MgZnO2 in #156, +1.5% equibiaxial strain in (0001) by HSE06@PBE → calculated energy band gap 3.57 eV; vs expt.: Mg0.5Zn0.5O (alloy): band gap = 4.5 eV (film, metastable solid solution)